First-principles data

[rev-vdW-DF2] (0001) surface of β-Si3N4 bearing 6.0 NH2 and 6.0 NH per square nanometer, band of the Si-N stretch of NH2 bonded to Mo and Si (mixed with the motion of the slab's own bonds; one mode per cell) at the reacting site after the step Mo(CO)6 → Mo(CO)5* + CO, computational cell 1.5 nm² in area (remark: the product may have lower forms): avg. bond length (stretching bonds) = 1.787 Å
[rev-vdW-DF2] 2×1-reconstructed (100) face of silicon with one hydrogen atom chemisorbed on every dimer atom, band of the antisymmetric C-H stretch of CH3 bonded to N (the lower in wavenumber of 2 such; 5 modes per cell) at the reacting site after the step Si-H* + Hf(NEtMe)4 → Si-Hf(NEtMe)3* + HNEtMe, computational cell 1.2 nm² in area (remark: the product may have lower forms): avg. bond length (stretching bonds) = 1.108 Å
[rev-vdW-DF2] α-cristobalite SiO2(101) with 4.9 single silanols per nm², band of the O-H stretch of hydrogen-bonded OH bonded to Si (the highest in wavenumber of 3 such; one mode per cell) at the reacting site after the step O-H* + Si(nPr)(OMe)3 → O-Si(nPr)(OMe)2* + MeOH, 1.6 nm² cell (remark: the product may have lower forms): avg. bond length (stretching bonds) = 0.985 Å
[r2SCAN+rVV10] amorphous HfO2 with 6.7 F atoms/nm², band of the Hf-F stretch of F bonded to two Hf (mixed with the skeletal bend at Hf bonded to four F and three O; 2 modes per cell), computational cell 1.2 nm² in area (remark: one small patch, and a learned potential made the glass): avg. bond length (stretching bonds) = 2.067 Å, Cartesian interatomic force constant along the bond = 9.4 eV/Å²
[DFT-PBEsol] hydroxylated α-Al2O3(0001), with 15.3 bridging OH per nm², band of the O-H stretch of OH bonded to two Al (the higher in wavenumber of 2 such; 2 modes per cell) at the reacting site before the step O-H* + O-HfCl3* → (O)2HfCl2* + HCl (earlier: HfCl4 binds at O-H and loses Cl as HCl), 1.4 nm² cell: avg. bond length (stretching bonds) = 0.968 Å
[DFT-PBEsol] fluorinated β-Ga2O3(010), with 2.9 terminal F and 8.7 bridging F per nm², band of the Ga-F stretch of F bonded to Ga (4 modes per cell), computational cell 1.4 nm² in area: avg. bond length (stretching bonds) = 1.749 Å
[r2SCAN+rVV10] clean Si0.75Ge0.25(001)-2×1, band of the Si-Si stretch of SiH2 bonded to Si (one mode per cell) at the reacting site after the step Si2H6(g) → Si2H5* + H* (at the two atoms of one dimer (bare Si and bare Si)), computational cell 2.4 nm² in area (remark: the product may have lower forms): avg. bond length (stretching bonds) = 2.348 Å, Cartesian interatomic force constant along the bond = 9.2 eV/Å², relative contribution of the named vibration to the band = 69 %
[rev-vdW-DF2] Ge(110) covered with hydrogen except at the reacting site, band of the symmetric Ge-H stretch of GeH3 bonded to Ge (one mode per cell) at the reacting site after the step GeH4(g) → GeH3* + H* (at two bonded surface atoms (bare Ge and bare Ge)), computational cell 1.4 nm² in area (remark: the product may have lower forms): avg. bond length (stretching bonds) = 1.544 Å
[r2SCAN+rVV10] AlN(10-10), with one NH2 on each top Al and one H on each top N, band of the Mo-N stretch of NH bonded to Al and Mo (mixed with the Al-N stretch of NH bonded to Al and Mo; bend of NH bonded to Al and Mo; one mode per cell) at the reacting site after the step N-H* + MoO2Cl2 → N-MoO2Cl* + HCl, 0.9 nm² cell (remark: the product may have lower forms): avg. bond length (stretching bonds) = 1.934 Å, Cartesian interatomic force constant along the bond = 18.0 eV/Å², relative contribution of the named vibration to the band = 32 %